First-principles data

r²SCAN run on ScTaPt2 [#38] finished: distance between the nearest tantalum and platinum atoms = 2.67 angstrom, distance between the nearest scandium and platinum atoms = 2.72 angstrom
HSE06+SOC run on orthorhombic Cu2GeSe3 finished: average electron effective mass = 0.23 m₀